{"compound": "In-site Si with added H close to the a-HfO2/a-In2O3 interface", "system": "z = 3.1 Å into amorphous In2O3, with z = 0 at interface 1", "method": "HISS", "remark": "one site in one model; includes a wider rearrangement of the stack; not checked against measurements", "ΔE_pass relative to H2 molecules, EF at mid-gap of a-In2O3 (negative = exothermic) [eV]": -2.37}
{"compound": "antipolar orthorhombic (Pbca) Hf0.5Zr0.5O2 with Gd on 6.25% of the cation sites and compensating vacancies on 1.56% of the O sites", "system": "clamped to the polar phase's (111) plane at -3% biaxial strain, in its own lowest orientation, one quasi-random Hf15Zr15Gd2O63 cell", "method": "HSE06 on r2SCAN+rVV10 geometries", "remark": "not checked against measurements", "relative energy with respect to the ferroelectric Pca2_1 film [meV per formula unit]": -3.1}
{"compound": "gas-phase dissociative electron attachment e⁻ + TaMeCl → TaMe⁻ + Cl", "method": "PBE0-D3(BJ)//ωB97X-D3(BJ)", "remark": "not checked against measurements; a ground state's spin is unsure", "reaction threshold energy from thermochemistry at 0 K [eV]": 4.32}
{"compound": "aqueous [Fe(NH3)(H2O)5]³⁺", "system": "octahedral, sextet", "method": "B3LYP-D4/C-PCM with no outer waters", "O–H bond length of the H with the most positive partial charge [angstrom]": 0.974, "zero point energy EZP [kJ mol⁻¹]": 424.4, "coordination number of iron": 6}